{"compound": "amorphous In-Ga-Zn oxide (In:Ga:Zn = 1:1:4)", "system": "O atom (bonded to 1 Ga and 2 Zn; 2.72 Å from the defect) at interstitial H (charge -1; as H on metal; nearest metals Zn at 1.6 Å, Zn at 2.0 Å, Zn at 2.5 Å, Zn at 2.7 Å and Zn at 3.1 Å)", "method": "LAK on r²SCAN geometries", "remark": "such values missed their lab check; a learned potential made the glass; usually not the lowest form at this charge; the sign means little, as η is near 1", "C_Q(¹⁷O) [MHz]": -3.15}
{"compound": "InGaZnO4 (R3m) with Zr on 6.25% of the In sites (7.7×10²⁰ cm⁻³)", "system": "crystal with Ga and Zn in separate layers, periodic array of neutral dopants, at the undoped r2SCAN lattice, no spin-orbit coupling", "method": "LAK on r²SCAN geometries", "remark": "the same calculation in HSE06 missed its lab check", "BM shift (undoped host, RBA, same electron density n) [eV]": 0.979, "Drude effective mass of the dopant-free host with as many conduction electrons, modelled with rigid bands [m₀]": 0.394, "unscreened free-carrier plasma energy from rigid filling of the undoped host's conduction bands to the same electron concentration [eV]": 1.64}